DFT results

| Formula | Symmetry | System | Functional | Wavenumber of the lowest-lying optical phonon at the Brillouin zone centre (negative if imaginary) [cm^-1] |
|---|---|---|---|---|
| rhombohedral ordered AlP0.5As0.5 | #166 | +1.6% equibiaxial strain in (0001) | PBEsol | 81.99 |
| Ba2CuZnSn2 | P-6m2 | - | PET-OMAD-S (machine-learned potential) | 51.71 |